Simulation summary

crystal  system  method  remark  stable charge with the Fermi level at the VBM of orthorhombic HfO2 [e]  stable charge with the Fermi level at the CBM of orthorhombic HfO2 [e]
vacant O site near the interface of orthorhombic-phase HfO₂(100) on amorphous SiO₂  site in the amorphous SiO₂ film, 0.6 Å off interface 1, bonds to 1 hafnium and 1 silicon  TASK  one site in one model; shallow levels aren't counted; the carrier is trapped on other atoms nearby  2  -2